{"compound": "[In(C4H4O6)(OH)(H2O)4]⁰(aq)", "system": "octahedral, singlet, ligand bound by 1 carboxyl O, protonated at alcohol O ×2; ligand, in any protonation state: L-tartrate", "method": "B3LYP-D4/C-PCM with 12 explicit outer waters", "mean coordination bond length ⟨In–O(carboxyl)⟩ [angstrom]": 2.191, "In–O(H) bond length (avg.) [angstrom]": 2.087, "average In–OH₂ bond length [angstrom]": 2.230, "number of hydrogen bonds donated to outer-sphere water molecules": 6, "number of H-bonds accepted by the solute from the outer waters": 7}